Within RPBE, stishovite (SiO2) (remark: doubtful: it includes the strain energy of another functional's geometry) is found to have a relative energy (anatase structure taken as zero) of -38.81 meV per atom.

Within DFT (r2SCAN), anatase TiO2 in I4_1/amd (C2/c starting geometry) is found to have a relative energy (anatase structure taken as zero) of 0.000 meV per atom.